DFT results

dysprosium(III) sulfide in Pnma, (100) surface plane | DFT (r2SCAN) (remark: 4f levels left out) | ionization energy 6.45 eV
NbReO6 in P21 | r2SCAN+rVV10 | density 6.03 g/cm³ | energy above competing phases -1 meV/atom | cohesive energy 6.19 eV/atom
400 °C-annealed GaSb with a GaAs content of 30% and zinc doping of 10^20.3 cm⁻³ (growth conditions: 500 °C, anion share 0.6, 10^−1 bar hydrogen) | VASP (PBEsol) | log10 of the holes per cm³ 20.30 | acceptor level 0.0137 eV | log10 of the solubility per cm³ 20.57 | supersaturation -0.168 eV
Cd2BeTe3 in Imm2 | DFT (r2SCAN) | energy of formation -0.50 eV/atom
Y2CuO2Br3 in P21/m, (102) surface plane | r2SCAN+rVV10 (remark: perhaps lowered by a distortion) | surface energy 0.51 J/m2
WSe2, doped with 10^20.7 cm⁻³ Nb, grown at 1100 °C with anion share 0.7 | VASP (PBEsol) | log10 of the holes per cm³ 20.70 | log10 of the solubility per cm³ 21.23 | supersaturation -0.383 eV
SnSe doped to 10^19.03 cm⁻³ with sodium, grown at 300 °C in 10^−2 bar of hydrogen with the anion chemical potential a fraction 1 of the way from the anion-poor to the anion-rich limit, and subsequently annealed at 250 °C | Our DFT code (r2SCAN) (remark: an upper limit) | log10 of the compensating charge per cm³ 12
V3GaB5 in P-3m1 | a learned potential, on a structure that the potential relaxed and DFT didn't | volume by a learned potential, on a structure that it relaxed and DFT didn't 9.14 Å³ per atom | formation energy by a learned potential, on a structure that it relaxed and DFT didn't -0.647 eV per atom | energy above rivals by a learned potential, on a structure that it relaxed and DFT didn't 27 meV per atom
Ca2ZnTeO6 in P21/c | DFT (r2SCAN) | volume 11.8 Å³/atom
La2NSe in R-3m, (10-17) surface plane | DFT (r2SCAN) | surface energy 0.79 J/m2
CaRuCdH6 in F-43m | DFT (r2SCAN) | binding energy of a hydrogen-like donor 57.82 meV | orbital radius of a hydrogen-like donor 6.2 Å | static permittivity that screens a point charge 20.5
Nb4VSn2Si in I4/mcm | DFT-PBEsol | density 8.35 g/cm³ | states at Fermi level 0.59 per eV per atom